formula	space group	case	method	remark	result
clean NiSi(010) surface (indexed in Pnma with b as the shortest axis)	-	Cl atom (in Cl4W; bonded to W, and to Si of the surface) of reacted WCl5 (split into Cl4W (on Ni and Si) and Cl (on Si)), coverage 0.89 per nm²	PBEsol ΔSCF on r2SCAN+rVV10 geometries	not checked against measurements; the thin slab distorts; the surface is metastable, as it has a lower form; other products may be lower	Cl 2p3/2 binding energy shift relative to Cl bonded to H in gas-phase HCl (work function of the adsorbate-free surface added) -3.49 eV
H-covered Al0.5Ga0.5N(0001)	-	reaction H* + H* → H2(g) (recombinative desorption) at two neighbouring top atoms (Ga-H and Ga-H), H on three top atoms in four, 1.02 nm² cell	r2SCAN+rVV10	its k-points omit Γ, so the gap may be too wide; one random arrangement of the alloy	calculated initial band gap E_g of the thin slab with its surface states 3.60 eV; calculated E_gap (thin slab, incl. surface states, TS) 1.36 eV; calculated E_gap (thin slab, incl. surface states, after reaction, any gas product removed) 1.51 eV
W vacancy near the interface of h-BN on monolayer WSe2	-	3.2 Å into the monolayer WSe2 from interface 2, at a site bonded to 6 Se	TASK	one site in one model; includes a wider rearrangement of the stack; the carrier is trapped on other atoms nearby; not converged with the cell's size; the same calculation in HSE06 missed its lab check	effective Hubbard correlation energy U of the defect at charge 0 0.88 eV; effective Hubbard correlation energy U of the defect at charge -1 0.65 eV; effective Hubbard correlation energy U of the defect at charge -2 0.83 eV
clean W(110)	-	band of the antisymmetric C-H stretch of CH3 bonded to N (mixed with the C-H stretch of CH3 bonded to Si and W; 2 modes per cell) at the reacting site after the step SiMe3(NMe2) → SiMe3* + NMe2*, 1.1 nm² cell	DFT-PBEsol	not checked against measurements; the product may have lower forms	I_IR per cell (E ⊥ surface) 3.4 km/mol
amorphous Ga-Zn oxide (Ga:Zn = 1:2)	-	Ga atom (with a share of the trapped electrons; neighbours O at 1.87, 1.89 and 1.99 Å; nearest metal Zn at 2.40 Å; 1.77 Å from the defect) at an O vacancy with one H 3.8 Å away (charge -1; as H on metal; the missing O was bonded to 2 Ga and 1 Zn; the metals nearest to the vacant site are Zn at 1.7 Å, Ga at 1.8 Å, Zn at 2.1 Å, Zn at 2.4 Å and Zn at 2.8 Å)	LAK on r2SCAN geometries	such values missed their lab check; a learned potential made the glass; metals trap two of the electrons, and in HSE06 such forms are almost never as stable as charge +1	⁷¹Ga quadrupolar coupling constant C_Q -28.9 MHz; η (EFG) 0.64
H loss from adsorbed NH3 to give NH2* and H* on Ir(111) after preadsorption of 1.2 C5H5 per nm²	-	1.61 nm² cell	RPBE//rev-vdW-DF2	not checked against measurements	energy of reaction with all species adsorbed separately 0.38 eV
reaction 6 HfN(s) + (CH3)2NNH2(g) → 2 Hf3N4(s) + 2 CH4(g)	-	-	RPBE//rev-vdW-DF2	not checked against measurements	ΔE_elec of reaction -3.03 eV; reaction free energy ΔG(T = 200 °C, p_i = 1 bar for each gas) -3.64 eV; reaction free energy ΔG(T = 300 °C, p_i = 1 bar for each gas) -3.73 eV; reaction free energy ΔG(T = 400 °C, p_i = 1 bar for each gas) -3.82 eV
the aqueous cleavage of the Si-O bond of SiF3-OSn(OH)3 (a cluster model of a silicate of Sn) by water	-	3 further explicit waters, in pure water, associative path	ωB97M-V/C-PCM//B3LYP-D4	this method missed its lab check; includes the metal's uptake of water; the metal may hold too few waters; forms with a further bridge, which can be much lower, were left out	ΔG of the product complex vs. separated reactants (25 °C) -25.3 kJ/mol
polar orthorhombic (Pca21) ZrO2 with Ho on 18.8% of the cation sites and compensating vacancies on 4.69% of the O sites	-	stress-free, one quasi-random Zr26Ho6O61 cell, single domain, axis 1 the long one and 3 along the polarization as counted from fluorite	r2SCAN+rVV10	not checked against measurements; the polar phase is strongly distorted; a more distorted form of the stress-free polar phase is lower	piezoelectric charge constant d33 -0.8 pm/V; piezoelectric charge constant d31 5.2 pm/V; piezoelectric charge constant d32 -2.1 pm/V; piezoelectric charge constant d15 5.3 pm/V; piezoelectric charge constant d24 13.9 pm/V; d33,f of a substrate-clamped film along the c axis -0.22 pm/V
splitting of surface-bound CH3CH2OH into surface-bound CH3CHOH and one hydrogen adatom on ruthenium (0001) precovered with methylcyclopentadienyl at an areal density of 1.9 nm⁻²	-	1.59 nm² cell	harmonic transition-state theory on RPBE//rev-vdW-DF2	any barrier to entering the layer is left out	log10 γ (reaction probability per gas-phase collision with the surface, no blocking by the layer, 300 °C) -13.2
Ga-Zn-O in the amorphous phase (Ga:Zn at. ratio 1:1)	-	Ga atom (bonded to 4 O; 3.90 Å from the defect) at an O vacancy holding one H (charge +1; as H on metal; the missing O was bonded to 1 Ga and 2 Zn; nearest metals Zn at 1.7 Å, Zn at 2.0 Å, Ga at 2.9 Å, Ga at 3.0 Å and Ga at 3.4 Å)	LAK on r2SCAN geometries	such values missed their lab check; a learned potential made the glass	⁷¹Ga quadrupolar coupling constant C_Q 15.7 MHz
O-deficient orthorhombic Pca2_1 Hf0.5Zr0.5O2 with uncompensated vacancies on 3.12% of the O sites	-	(111) film at 0% biaxial strain, one quasi-random Hf16Zr16O62 cell, lowest unconstrained path found for polarization reversal in 32 formula units	DFT-PBEsol	not checked against measurements; a path that begins at a vacancy wasn't tried	polarisation switching barrier 52.8 meV per formula unit
the aqueous cleavage of the Ge-Ge bond of Ge(OH)2F-GeH3 (a cluster model of germanium) by HF	-	3 further explicit waters, etchant at 1 mol/L, associative path	r2SCAN-D4/SMD//B3LYP-D4	this method missed its lab check; the change with temperature is unreliable; ωB97M-V's barriers for Ge and SiGe are far above those from measured etch rates	log10 of the per-bond transition state theory rate in s⁻¹ at 80 °C in 1 M etchant -12.7
Ga-Zn-O in the amorphous phase (Ga:Zn at. ratio 2:1)	-	O atom (bonded to 2 Ga and 2 Zn; 3.33 Å from the defect) at interstitial H (charge -1; as a hydroxyl; nearest metals Zn at 2.4 Å, Ga at 2.4 Å, Ga at 2.4 Å, Zn at 2.5 Å and Ga at 2.6 Å)	DFT-r2SCAN	such values missed their lab check; a learned potential made the glass; metals trap two of the electrons; includes a lasting rearrangement of the glass	nuclear quadrupole coupling constant C_Q of ¹⁷O 2.39 MHz; η (EFG) 0.21
anatase TiO2(001) hydroxylated to 4.7 terminal OH groups/nm²	-	N atom (in C4H13N2Si; bonded to 2 C and Si; accepting an H bond from O) of the adsorbed product of the step O-H* + SiH(NMe2)3 → O-SiH(NMe2)2* + HNMe2, coverage 0.78 per nm²	HSE06 ΔSCF on r2SCAN+rVV10 geometries	its lab check passed, but had no case like this; the real surface's full reconstruction is left out; the product may have lower forms	E_B(N 1s) (adsorbate-free surface E_vac = 0, calibrated to one experimental line) 404.41 eV
reaction MoH2Cp2* → MoHCp2* + H* on Mo(110) precovered with 4.6 H per nm²	-	1.75 nm² cell	r2SCAN+rVV10//rev-vdW-DF2	the same calculation in rev-vdW-DF2 missed its lab check on clean surfaces' barriers; an adsorbate's ring lies on the surface, and has nearly left its metal	activation energy from the adsorbed reactant 0.14 eV
hexagonal TiB2	P6/mmm	one excess Os atom, having taken the site of one B, which it pushed off	DFT-r2SCAN	-	Os Bader charge -1.23 e; local magnetic moment on Os 0 Bohr magnetons; relaxation volume 26.8 Å3; shortest Os-B interatomic distance 1.96 Å; shortest Os-Ti interatomic distance 2.54 Å
isolated Ti adatom at the B-type step (triangular microfacet) on Ag(111)	-	-	DFT-PBEsol	the adatom is metastable, as it's lower once it enters or rearranges the surface	energy change for attachment to the step from the lower terrace, relative to the terrace site -0.858 eV
beta-Si3N4	P63/m	C on Si's site next to C on Si's site, net spin 1 μB at charge -1 and 0 μB at charge -2, in a metastable form at charge -2	DFT-HSE06	one charge is never the lowest (negative U); such barriers missed their lab check, and real ones can be far lower	classical electron trapping barrier from configuration-coordinate potential energy curves, defect charge -1 before capture 0.13 eV; Marcus-theory energy barrier to electron capture, initial charge -1 0.03 eV
the aqueous half-reaction [V(NH3)(H2O)5]³⁺ + e⁻ ⇌ [V(NH3)(H2O)5]²⁺	-	-	r2SCAN-D4/SMD//B3LYP-D4 with no outer waters and a literature proton hydration energy	the same calculation in ωB97M-V/SMD missed its lab check; the method's mean absolute error on like measurements is 0.26 V	standard potential E° vs. SHE 0.30 V
fluorine-terminated m-HfO2(-111) with a F surface density of 18.3 nm⁻²	-	etch step *HfF4 + HF(g) → *HfF4-F + H (on 1 O) (HF splitting its H-F bond), at a site where one Hf atom starts bonded to O at 1.96, O at 1.98, O at 2.22, F at 2.01, F at 2.05, F at 2.14, F at 2.34 Å, 1.31 nm² cell	RPBE//r2SCAN+rVV10	not checked against measurements; an adsorbed atom ends beneath the surface; other bonds change too; the surface is metastable, as it has a lower form	ΔE of the same dissociation (separated reactants → most stable product found, not necessarily bonded as written) -0.26 eV
a-SiO2/a-InGaZnO4 stack	-	added N atom (bonded to 1 Ga at 1.91 Å and 2 In at 2.15 to 2.17 Å; 1.3 Å into the amorphous InGaZnO4 from the interface) at an O vacancy with added N (charge 0; spin moment 1 μB; 1.3 Å into the amorphous InGaZnO4 from the interface) in a stack	DFT-HSE06	one small model of the interface	ground-state IAO charge of N -0.67 e
amorphous oxide with a metal composition of In:Ga:Zn = 3:2:1	-	Ga atom (bonded to 4 O; 3.68 Å from the defect) at an O vacancy (charge 0; the missing O was bonded to 1 In, 1 Ga and 2 Zn; nearest metals In at 1.7 Å, Zn at 1.9 Å, Zn at 2.2 Å, Ga at 2.6 Å and In at 3.6 Å)	DFT-r2SCAN	such values missed their lab check; a learned potential made the glass; includes a lasting rearrangement of the glass	⁷¹Ga quadrupolar coupling constant C_Q 5.2 MHz; η (EFG) 0.34
loss of H⁺ from [Mg(C5H7O2)(H2O)4]⁺ to give [Mg(C5H7O2)(OH)(H2O)3] in water	-	ligand, in any protonation state: acetylacetonate	LC-ωPBE-D3(BJ)/SMD//B3LYP-D4 with no outer waters and a literature proton hydration energy	the same calculation in ωB97M-V/SMD missed its lab check; the method's mean absolute error on like measurements is 4.1 log units	ionisation constant pKa at 25 °C 15.4